Simulation summary

According to r2SCAN, (111) cleavage with H occupying interstitial sites on the fracture plane in Si (silicon) (Fd3̄m, No. 227) (hydrogen sheet concentration 1.95/nm², equivalent to 1 in every 4 primitive planar cells, neutral supercell, split at an interlayer distance of 2.36 Å) (remark: may be of another magnetic state) has a cleavage stress σ at an opening of 2.2 Å (unrelaxed) of 2.01 GPa.
At the r2SCAN+rVV10 level, interstitial H at the coincidence interface of Si-terminated CoSi2(111) with two sheets of graphene (one solute atom per 1.10 nm², matched at 3:7 surface cells, rotated by 10.9°, graphene strained by 0.1% and 0.1%) (remark: not checked against measurements; an idealized interface, with no sites tried inside the graphene) shows a surface segregation energy of an interstitial solute from bulk CoSi₂ onto the CoSi₂ fracture surface (< 0 when bound) of -1.39 eV.
According to PBEsol ΔSCF on HSE06 geometries, an O atom (bonded to 2 Si at 1.62 Å with an angle of 126°; 2.5 Å from the defect's centre; 2.5 Å into the amorphous SiO2 from the Si/SiO2 interface at the channel's upper face) at an O vacancy (charge 0; 2.5 Å into the amorphous SiO2 from the Si/SiO2 interface at the channel's upper face) in a stack of HfO₂/SiO₂ gate stack on Si(110) (remark: atoms' shifts narrowly missed their lab check; one small model of the interface) has an EB(O 1s) − mean EB(O 1s, interior of defect-free a-SiO₂ on the upper channel face) of -0.23 eV, an initial-state part of the O 1s shift (relative to the mean line inside the amorphous SiO2 on the channel's upper face without the defect) of -0.12 eV and a final-state (screening) part of the O 1s shift (relative to the mean line inside the amorphous SiO2 on the channel's upper face without the defect) of -0.11 eV.
According to optB88-vdW//rev-vdW-DF2, the reaction N2* → 2 N* on Ru/Si-terminated CsCl-type RuSi(110) (remark: the same calculation in rev-vdW-DF2 missed its lab check; a much lower path may exist) has an activation energy from the adsorbed reactant of 2.58 eV and a TS energy vs. gas-phase reactant of 2.05 eV.
According to HSE06, an O interstitial in ferroelectric orthorhombic hafnium oxide (charge +1, spin 1/2, about C1 symmetry, nucleus: Hf with 8 O at 2.04 to 2.30 Å, 2.19 Å from the atom with the most spin) (remark: this charge is never the stable one; the electron may be partly the host's own; the isotropic part lacks core polarization) has a Hf-177 isotropic HFCC of -8.83 MHz and an axial part (A∥ − A_iso)/2 of the ¹⁷⁷Hf hyperfine tensor of -0.31 MHz.
According to ωB97M-V/SMD//B3LYP-D4, the first transition state in the aqueous oxidation of the Si-As bond of Si(OH)3-AsH2 (a cluster model of arsenic-doped silicon) by HO2⁻ (3 further explicit waters, etchant at 1 mol/L, multistep oxidation; at this point: Si-O forms) has a Wiberg bond order (WBO) of the silicon–arsenic bond to the leaving group of 0.87, an IAO charge on the central Si atom of 1.60 e, an intrinsic atomic orbital (IAO) charge of the departing arsenic of -0.15 e and a Wiberg bond order of the Si–O bond being formed of 0.18.
According to r2SCAN, Hᵢ diffusion in Ti₂AlN (P6₃/mmc, No. 194) (at the highest-energy saddle point for 3D diffusion, H coordinated by 1 N) has a Bader charge on H of 0.16 e and a H Bader volume of 1.9 Å³.
At the HSE06 level, As incorporated on the Mo sublattice in 2H-molybdenum diselenide (remark: this charge state isn't settled) shows a nearest-neighbour As–Se distance, charge state -2 of 2.52 Å and a distance of the As atom from the lattice site, charge -2 of 0.53 Å.
At the PBE0-D3(BJ)/SMD//B3LYP-D4 level, the reaction CH₃C(O)OOH + SiH(OH)(AsH₂)(SiH₃) → CH₃COOH + Si(OH)₂(AsH₂)(SiH₃) in aqueous solution (1 M undissociated species in pure water, implicit solvent only) (remark: checked against only a few measurements) shows a reaction free energy at 25 °C of -429.6 kJ/mol.
At the DD-r2SCAN level, Y at a substitutional site in α-germanium (total magnetic moment 0 μB for q = +1 and 1 μB for q = 0) (remark: it has rearranged away from the named sites; one charge is never the lowest (negative U); such barriers missed their lab check, and real ones can be far lower) shows a classical hole trapping barrier from configuration-coordinate potential energy curves, defect charge 0 before capture of 0.00 eV and a Marcus activation energy for hole capture by the defect in charge state 0 of 0.00 eV.
According to r2SCAN with a full core hole, an O atom (neighbours Ga at 1.94 Å (which has 5 O), Ga at 1.97 Å (4 O), Ga at 2.03 Å (6 O), Ga at 2.06 Å (5 O)) in non-crystalline Ga₂O₃ (defect-free quenched configuration #2, spectral broadening 1 eV, measured ZnO peak used as the energy calibration standard) (remark: such values missed their lab check; a learned potential made the glass) has a photon energy at which the O K-edge absorption cross section first reaches 0.25 Mb of 533.15 eV, an E_centroid (O K-edge XAS, 528–548 eV) of 539.03 eV, an energy position of peak 1 of 2 in the O K-edge X-ray absorption near-edge structure of 535.0 eV and an O K-edge NEXAFS peak energy (2nd peak out of 2) of 539.8 eV.
According to r2SCAN, Al on Ga's site with added H near the interface of amorphous HfO2 on amorphous InGaZnO4 (1.0 Å into the amorphous InGaZnO4 from interface 1) (remark: one site in one model; not checked against measurements) has a binding energy versus interstitial H 5.8 Å into amorphous InGaZnO₄, positive if bound, p-type limit with EF at the a-InGaZnO₄ VBM of 0.42 eV, an energy to release H to an interstitial site 5.8 Å into amorphous InGaZnO₄, Fermi level at mid-gap of amorphous InGaZnO₄ of 0.42 eV and an E_bind (> 0 if bound) relative to interstitial H 5.8 Å into amorphous InGaZnO₄, EF at CBM (a-InGaZnO₄) of 0.42 eV.